tetragonal AlCuMg$_{2}$Se$_{4}$ (I-4, #82), at a pressure of 6 GPa; DFT-PBEsol; CBM effective mass 0.17 m₀
tetragonal In$_{4}$NAs$_{2}$Sb (P-4m2, #115); DFT-r2SCAN; volumetric mass density 5.931 g/cm3; average distance from each atom to its closest neighbor 2.524 Å; cell length a 4.226 Å; c 11.68 Å; mean bond length between the N site and its 4 nearest neighbours 2.317 Å